{"compound": "Ba3Ni2O6", "space_group": "I4/mmm", "system": "(101) slab, t_film = 7.6 Å", "method": "HSE06", "ionisation energy [eV]": 5.08}
{"compound": "PbFAt", "system": "nanosheet", "method": "PBEsol", "ionisation energy [eV]": 5.87}
{"compound": "MgHg2ZnS4", "space_group": "R3m", "system": "(11-20) slab, t_film = 10.1 Å", "method": "HISS", "ionisation energy [eV]": 6.72}
{"compound": "CsBH4", "system": "(001) film, about 14 Å thick (on the ordered crystal's own axes)", "method": "HSE06", "ionisation energy [eV]": 7.30}